Calculated properties

Au2SnS3 (space group Imm2), fixed Au2SnSe3 cell / PBEsol (remark: doubtful: the cells may differ in a second way, such as a distortion that only some of them made, so their differences needn't come from the stated change) / ⟨dNN⟩ (S site, 4-fold coordination): 2.645 Å
Mg3CdZn4S8 (space group Pm) / PBE / ⟨dNN⟩ (S site, 4-fold coordination): 2.427 Å